orthorhombic V₄C₃O in Cmmm, orthorhombic was studied in GGA-PBEsol, where its average volume per atom equals 9 Å3/atom.
Within r²SCAN, monoclinic MoTi₂C in C2/m, monoclinic is found to have a ΔEf of -0.5 eV/atom.
orthorhombic PdNb₂Si₂ in Immm, orthorhombic was studied in HSE (remark: without LO-TO splitting), where its maximum zone-center phonon frequency (no LO-TO splitting) equals 496 1/cm.
Within GGA-PBEsol, monoclinic GaInAlBAs₄ in Pm, monoclinic is found to have a ΔEf of -0.1 eV/atom.
Within PET-MAD-S 1.6 (machine-learned potential), orthorhombic RuNb₃CN₂ in Imm2, orthorhombic is found to have a lowest zone-centre optic mode frequency (negative when imaginary) of -107.3 1/cm.
Within HSE, monoclinic CuCo₂VTa₂ in C2/m, monoclinic is found to have a lowest zone-centre optic mode frequency (negative when imaginary) of 71.00 1/cm.
Within r2SCAN+D3(BJ), TaZrMoS6 in P3m1 is found to have a ΔEf of -1.3 eV/atom.
orthorhombic AlP in Cmc2₁, orthorhombic was studied in GGA-PBEsol, where its bulk modulus B equals 87 GPa. As measured, AlP (F-43m) has a bulk modulus of 95 GPa.
cubic Rh₇V in Fm3̄m, cubic was studied in GFN1-xTB (tight binding), where its longitudinal wave velocity of the polycrystalline aggregate equals 5.464 km/s, its vt (polycrystal) equals 3.201 km/s and its θD from elastic constants equals 445.8 K.
Within SevenNet-0 (machine-learned potential), monoclinic PbSnAg₂Br₆ in Cm, monoclinic (+1% equibiaxial strain in (001)) is found to have a strain energy Es of 2.012 meV per atom and an average in-plane stress (tensile positive) of 0.206 GPa.
Within GGA-PBEsol, cubic WLiCs₂F₆ in Fm3̄m, cubic is found to have a ν (Hill average) of 0.422.
Within HSE12, rhombohedral Ti₂NP in R3m, rhombohedral is found to have a calculated band-gap energy of 0.0 eV.
Within PET-OMAD-S (machine-learned potential), hexagonal In₃Rh₂La₃ in P6̄2m, hexagonal is found to have a shear modulus (VRH average) of 18.15 GPa, a VRH Young's modulus of 50.02 GPa, a c11 of 89.41 GPa, a c12 of 63.36 GPa, a c13 of 57.50 GPa and a c33 of 80.55 GPa.
Within GGA-PBEsol, orthorhombic AlInBP₃ in Pmn2₁, orthorhombic is found to have a longitudinal wave velocity of the polycrystalline aggregate of 6.610 km/s, a vt (polycrystal) of 3.771 km/s and a θD from elastic constants of 472.5 K.
CsRbSn2F6 in Pm (on the lattice of CsRbGe2F6) was studied in GGA-PBEsol, where its average nearest-neighbor distance equals 2.207 Å and its mean distance d_avg of the 3 nearest atoms from the Sn site equals 2.040 Å.
chalcopyrite FeAgSe₂ in I4̄2d, tetragonal was studied in AM05 (remark: doubtful: the gap is so narrow that the bands may be crossed or inverted), where its calculated smallest direct gap equals 0.406 eV.
Within MACE-MPA-0 (machine-learned potential), orthorhombic YLa₃As₄ in Cmmm, orthorhombic is found to have an average volume per atom of 29 Å3/atom.
Within r2SCAN+SOC, tetragonal Zn₂Cd₂MgTe₅ in I4̄m2, tetragonal is found to have an average volume per atom of 32 Å3/atom.
rhombohedral AlGaB₃N₅ in R3m, rhombohedral was studied in HSEsol, where its c13 equals 108.4 GPa, its c33 equals 799.4 GPa, its c44 equals 141.0 GPa, its ν (Hill average) equals 0.245, its Vickers hardness (empirical model) equals 27.14 GPa and its longitudinal wave velocity of the polycrystalline aggregate equals 11.11 km/s.
Within PET-OMat-S+D3(BJ) (machine-learned potential), trigonal GaSrSb in P3m1, trigonal is found to have a shear modulus (VRH average) of 17.61 GPa, a VRH Young's modulus of 46.07 GPa, a c11 of 76.69 GPa, a c12 of 21.17 GPa, a c13 of 36.62 GPa and a c33 of 38.08 GPa.
Within evGW@r2SCAN, Sc2GaAlN4 in P2/m (+2% uniaxial strain along [100], other dimensions held) is found to have a calculated band-gap energy of 2.8 eV.
tetragonal ZnRh₂Ta in P4/mmm, tetragonal was studied in vdW-DF2, where its θD from elastic constants equals 240.3 K.
tetragonal AuNi in P4/nmm, tetragonal (at 6 GPa) was studied in PET-OMat-S (machine-learned potential), where its lowest zone-centre optic mode frequency (negative when imaginary) equals 79.38 1/cm.
triclinic Bi₂Sb₄O₈Se in P1̄, triclinic was studied in r2SCAN+D4, where its ΔEf equals -1.2 eV/atom.
rhombohedral CdSnS₂ in R3̄m, rhombohedral (cell parameters taken from SnHgS₂) was studied in rSCAN, where its near-Fermi-level density of states (DOS, window half-width ≈ 0.2 eV) equals 0.208 states/eV per atom and its ⟨vF⟩ equals 4.935 10⁵ m/s.
cubic BiPb₄Au₄Sb₃ in P4̄3m, cubic was studied in HSE, where its average volume per atom equals 28 Å3/atom.
monoclinic SnBeBaO₄ in Cm, monoclinic was studied in GGA-PBEsol, where its electron effective mass m* equals 0.45 m₀.
tetragonal AlTi₂HfB in P4/mmm, tetragonal was studied in GGA-PBEsol, where its average volume per atom equals 16 Å3/atom.
tetragonal AlAg₆In in P4/mmm, tetragonal was studied in PET-MAD-S 1.6 (machine-learned potential), where its average volume per atom equals 18 Å3/atom.
Within HSE, monoclinic Al₆WMoTi₄ in C2/m, monoclinic is found to have a lowest zone-centre optic mode frequency (negative when imaginary) of 114.1 1/cm.
Within r²SCAN, β-Y₂Si₂O₇ in C2/m, monoclinic (-0.75% equibiaxial strain in (100)) is found to have a strain energy Es of 0.912 meV per atom and an average in-plane stress (tensile positive) of -1.498 GPa.
Within MS1, orthorhombic Li₂KF₃ in Immm, orthorhombic is found to have an average volume per atom of 12 Å3/atom.